{"compound": "NiScB", "space_group": "#63", "system": "NSP calculation", "method": "DFT (r2SCAN)", "V/N [A^3/atom]": 12.0}